According to ωB97X-D3(BJ), gaseous W(CO)4(PMe3)⁺ (doublet, cation of: tetracarbonyl(trimethylphosphine)tungsten) has a zero-point energy of 4.029 eV. At the ωB97X-D3(BJ) level, gaseous W(CO)4(thf) (name: tetracarbonyl(tetrahydrofuran)tungsten) shows a zero-point energy of 4.175 eV. At the ωB97X-D3(BJ) level, gaseous TaCl4(Me-amd)⁺ (doublet, cation of: tetrachloro(N,N'-dimethylacetamidinato)tantalum) shows a zero-point energy of 3.717 eV. According to ωB97X-D3(BJ), gaseous La(NH2)(NMe2)2⁻ (doublet, anion of: amidobis(dimethylamido)lanthanum) has a zero-point energy of 4.981 eV. According to ωB97X-D3(BJ), gaseous ScH(OiPr)2 (name: hydridodiisopropoxoscandium) has a zero-point energy of 5.495 eV. According to ωB97X-D3(BJ), gaseous La(OH)(OEt)2 (name: diethoxo(hydroxo)lanthanum) has a zero-point energy of 4.119 eV. At the ωB97X-D3(BJ) level, gaseous YPhCl2⁺ (doublet, rearranged, cation of: dichloro(phenyl)yttrium) shows a zero-point energy of 2.516 eV. At the ωB97X-D3(BJ) level, gaseous SbCl2(OSiMe3)⁺ (doublet, cation of: dichloro(trimethylsiloxo)antimony) shows a zero-point energy of 3.158 eV. At the ωB97X-D3(BJ) level, gaseous MgH(NiPr2)⁺ (doublet, cation of: (diisopropylamido)hydridomagnesium) shows a zero-point energy of 5.427 eV. At the ωB97X-D3(BJ) level, gaseous Co(CO)2(NO)(SMe2)⁻ (doublet, in loosely held pieces, anion of: dicarbonyl(dimethyl sulfide)(nitrosyl)cobalt) shows a zero-point energy of 2.711 eV. At the ωB97X-D3(BJ) level, gaseous AsH(NEtMe)2⁻ (doublet, anion of: bis(ethylmethylamino)arsine) (remark: the ion is at best metastable) shows a zero-point energy of 6.154 eV. At the ωB97X-D3(BJ) level, gaseous SbCl2(OtBu)⁻ (doublet, anion of: (tert-butoxo)dichloroantimony) shows a zero-point energy of 3.472 eV. At the ωB97X-D3(BJ) level, gaseous P(SiMe3)Cl2 (name: dichloro(trimethylsilyl)phosphine) shows a zero-point energy of 3.168 eV. At the ωB97X-D3(BJ) level, gaseous CoCp(CO)(py)⁺ (doublet, cation of: carbonyl(cyclopentadienyl)(pyridine)cobalt) shows a zero-point energy of 5.070 eV. According to ωB97X-D3(BJ), gaseous YH(OiPr)2⁻ (doublet, anion of: hydridodiisopropoxoyttrium) has a zero-point energy of 5.421 eV. According to ωB97X-D3(BJ), gaseous Fe(chd)(CO)3⁻ (doublet, rearranged, anion of: tricarbonyl(1,3-cyclohexadiene)iron) has a zero-point energy of 4.052 eV.